Computed values

When the band of the O-H stretch of OH bonded to Si (2 modes per cell) at the reacting site before the step O-H* + SiH2I2 → O-SiH2I* + HI on amorphous SiO2 with 4.1 OH per nm² (1.5 nm² cell) is calculated with GGA-PBEsol (remark: such values missed their lab check in r2SCAN+rVV10; one small patch, and a learned potential made the glass), the mean harmonic wavenumber weighted by IR intensity is 3742 1/cm.